Simulation summary

| Compound | System | Functional | Remark | Result |
|---|---|---|---|---|
| wurtzite-type AlN with iron substituted on 16.7% of the cation sites | 0 GPa, Al40Fe8N48 quasirandom supercell, single configuration | HSE06 on r²SCAN+rVV10 geometries | this method missed its lab check; an electronic state is unsure | calculated Eg (counting any defect levels) 2.53 eV |
| AlN:Mg,Mo (6.25 and 2.08 cat%, respectively), layered hexagonal structure with the layers fixed flat | 0 GPa, Al44Mg3MoN48 quasirandom supercell, single configuration | PBEsol | the same calculation in HSE06 missed its lab check | calculated Eg (counting any defect levels) 0.56 eV |
| bilayer of WSiGeN4 (N-Si-N-W-N-Ge-N from the bottom) on MoSi2N4 in AbBcBbA BcCaCcB stacking | registry given bottom first, anions in caps, strained to a shared lattice constant a | rev-vdW-DF2 | not checked against measurements | calculated Eg 1.48 eV |
| perovskite-type BaTiO3 in which cerium replaces 1 of the titanium atoms in 8 formula units | fully relaxed, space group R3m | DD-PBE0 on r²SCAN+rVV10 geometries | not checked against measurements | calculated Eg 4.08 eV |
| antipolar orthorhombic (Pbca) Hf0.5Zr0.5O2 with Ba on 3.12% of the cation sites and compensating vacancies on 1.56% of the O sites | clamped to the polar phase's (111) plane at +1% biaxial strain, in its own lowest orientation, one quasi-random Zr16Hf15BaO63 cell | r2SCAN | not checked against measurements | calculated Eg (counting any defect levels) 4.33 eV |
| monoclinic (P21/c) ZrO2 with Sc on 3.12% of the cation sites and Cl on 1.56% of the anion sites | stress-free, one quasi-random Zr31ScO63Cl cell | HSE06 on r²SCAN+rVV10 geometries | not checked against measurements | calculated Eg (counting any defect levels) 5.31 eV |
| 6-layer WSe2 with the layer registry AbA/BcB/CaC/BcB/CaC/BcB | stacking notation starts at the bottom, capitals mark anions | LDA | not checked against measurements | calculated Eg 0.95 eV |
| layered hexagonal phase of ZnO with zirconium on 4.17% of the cation sites and a compensating cation-vacancy concentration of 4.17% of those sites, constrained to stay flat | 0 GPa, Zn44Zr2O48 quasirandom supercell, single configuration | HSE06 on r²SCAN+rVV10 geometries | this method missed its lab check | calculated Eg (counting any defect levels) 2.60 eV |
| Zn/Ge co-doped zinc-blende AlN (12.5% Zn and 12.5% Ge, as fractions of cation sites) | 0 GPa, Al36Zn6Ge6N48 quasirandom supercell, single configuration | r2SCAN | the same calculation in HSE06 missed its lab check | calculated Eg (counting any defect levels) 2.80 eV |
| a bilayer of WSiGeN4 (N-Ge-N-W-N-Si-N from the bottom) on WSiGeN4 (N-Si-N-W-N-Ge-N from the bottom) in AbBcBbA CbBaBbC stacking | sites lettered from the bottom, anions in capitals | r²SCAN+rVV10 | not checked against measurements | calculated Eg 1.70 eV |
| anatase polymorph of TiO2 with 1 Mg and 1 W incorporated substitutionally at Ti sites for every 16 formula units | minimum-energy arrangement among those tried, cell and ions relaxed to zero stress, Pmm2 | r²SCAN+rVV10 | not checked against measurements | calculated Eg 2.58 eV |
| polar orthorhombic (Pca21) ZrO2 with Ca on 6.25% of the cation sites and Nb on 12.5% of the cation sites | stress-free, one quasi-random Zr26Nb4Ca2O64 cell, uniform polarization reversal with the polar and spacer layers swapping roles | HSE06 on r²SCAN+rVV10 geometries | - | calculated Eg (at the transition state) 4.54 eV |
| zinc blende AlN with Li on 8.33% of the cation sites and P on 8.33% of the cation sites | stress-free, one quasi-random Al40Li4P4N48 cell | PBEsol | the same calculation in HSE06 missed its lab check | calculated Eg (counting any defect levels) 1.09 eV |
| polar Pca2₁ phase of ZrO2 with 6.25 cat.% Ba and 12.5 cat.% Ta | 0 GPa, Zr26Ta4Ba2O64 quasirandom supercell, single configuration | LDA | not checked against measurements | calculated Eg (counting any defect levels) 2.99 eV |
| antipolar orthorhombic (Pbca) Hf0.5Zr0.5O2 with Er on 6.25% of the cation sites and compensating vacancies on 1.56% of the O sites | clamped to the polar phase's (001) plane at 0% biaxial strain, in its own lowest orientation, one quasi-random Hf15Zr15Er2O63 cell | LDA | not checked against measurements; 4f levels left out | calculated Eg (counting any defect levels) 3.46 eV |
| polar orthorhombic (Pca21) Hf0.5Zr0.5O2 with Zn on 3.12% of the cation sites and compensating vacancies on 1.56% of the O sites | (111) film at 0% biaxial strain, one quasi-random Zr16Hf15ZnO63 cell, uniform polarization reversal with oxygen crossing the cation planes, through Pbcm | HSE06 on r²SCAN+rVV10 geometries | - | calculated Eg (at the transition state) 4.91 eV |
| zinc blende AlN with In on 12.5% of the cation sites and Gd on 12.5% of the cation sites | stress-free, one quasi-random Al36In6Gd6N48 cell | HSE06 on r²SCAN+rVV10 geometries | this method missed its lab check; 4f levels left out | calculated Eg (counting any defect levels) 3.67 eV |
| Ca-doped rock-salt BaO (2 Ca replacing Ba in 16 formula units) | one quasi-random cell, stress-free, space group Fmmm | DD-PBE0 on r²SCAN+rVV10 geometries | not checked against measurements; its symmetry isn't settled | calculated Eg 3.93 eV |
| HfO2 in the orthorhombic Pbcn structure with 6.25% Si and 6.25% Sn substitution on the cation sublattice | 0 GPa, Hf28Si2Sn2O64 quasirandom supercell, single configuration | HSE06 on r²SCAN+rVV10 geometries | not checked against measurements | calculated Eg (counting any defect levels) 5.87 eV |
| polar Pca2₁ phase of Hf0.5Zr0.5O2 with 3.12 cat.% Sr and 6.25 cat.% Ta | 0 GPa, Zr15Hf14Ta2SrO64 quasirandom supercell, single configuration | HSE06 on r²SCAN+rVV10 geometries | not checked against measurements | calculated Eg (counting any defect levels) 5.25 eV |
| Y,Cl-codoped polar orthorhombic ZrO2 (Pca2₁) with Y on 3.12% of cation sites and Cl on 1.56% of anion sites | 0 GPa, Zr31YO63Cl quasirandom supercell, single configuration | r²SCAN+rVV10 | not checked against measurements | calculated Eg (counting any defect levels) 4.26 eV |
| wurtzite AlN with Zn on 8.33% of the cation sites and Ti on 8.33% of the cation sites | (0001) film at 0% biaxial strain, one quasi-random Al40Zn4Ti4N48 cell, uniform polarization reversal through the layered hexagonal structure | HSE06 on r²SCAN+rVV10 geometries | - | calculated Eg (at the transition state) 2.33 eV |
| AlN:Mg,W (12.5 and 4.17 cat%, respectively), layered hexagonal structure with the layers fixed flat | 0 GPa, Al40Mg6W2N48 quasirandom supercell, single configuration | LDA | the same calculation in HSE06 missed its lab check | calculated Eg (counting any defect levels) 0.88 eV |
| an antiparallel bilayer of GaSe-type AlSe on ZrS2 in AbC AccA stacking | sites lettered from the bottom, anions in capitals, strained to a common lattice | HSE06 on r²SCAN+rVV10 geometries | not checked against measurements | calculated Eg 1.31 eV |
| Hf0.5Zr0.5O2 + 3.12 at.% Mg + 6.25 at.% Ta (cation basis), orthorhombic Pbca, antipolar | 0 GPa, Zr15Hf14Ta2MgO64 quasirandom supercell, single configuration | LDA | not checked against measurements | calculated Eg (counting any defect levels) 3.65 eV |
| polar orthorhombic (Pca21) Hf0.5Zr0.5O2 with Sc on 9.38% of the cation sites and V on 9.38% of the cation sites | stress-free, one quasi-random Hf13Zr13Sc3V3O64 cell | r2SCAN | not checked against measurements | calculated Eg (counting any defect levels) 1.97 eV |
| HfO2:Gd (Pca2₁, 6.25% cation-site substitution, 1.56% of O sites vacant for charge balance) | ε = -1% (biaxial), (111) film, Hf30Gd2O63 SQS supercell, uniform P reversal along the tetragonal-mediated path | HSE06 on r²SCAN+rVV10 geometries | 4f levels left out | calculated Eg (at the transition state) 5.32 eV |
| rock salt GaN with Zn on 12.5% of the cation sites and Sn on 12.5% of the cation sites | stress-free, one quasi-random Ga36Zn6Sn6N48 cell | r2SCAN | the same calculation in HSE06 missed its lab check | calculated Eg (counting any defect levels) 0.74 eV |
| HfO2:Y (Pca2₁, 6.25% cation-site substitution, 1.56% of O sites vacant for charge balance) | (001) layer, -3% biaxial strain, one quasi-random Hf30Y2O63 structure, lowest polarization-inversion path found with no constraint on the path, 32 formula units | HSE06 on r²SCAN+rVV10 geometries | - | calculated Eg (at the transition state) 5.04 eV |
| polar HfO2 (Pca2_1, No. 29) with 12.5% overall cation-site La occupancy built up by successively filling adjacent cation layers parallel to the bc plane and 3.12% of the O positions left empty to compensate | lowest unconstrained ferroelectric switching pathway identified for 32 f.u., Hf28La4O62 supercell, zero external stress | HSE06 on r²SCAN+rVV10 geometries | - | calculated Eg (at the transition state) 5.50 eV |
| AbC BcA parallel bilayer of CdI2-structured CaCl2 | stacking notation starts at the bottom, capitals mark anions | optB86b-vdW | not checked against measurements | calculated Eg 5.47 eV |
| layered hexagonal (held flat) AlN with Mg on 16.7% of the cation sites and Zr on 16.7% of the cation sites | clamped to the wurtzite phase's (0001) plane at -3% biaxial strain, one quasi-random Al32Mg8Zr8N48 cell | HSE06 on r²SCAN+rVV10 geometries | this method missed its lab check | calculated Eg (counting any defect levels) 2.05 eV |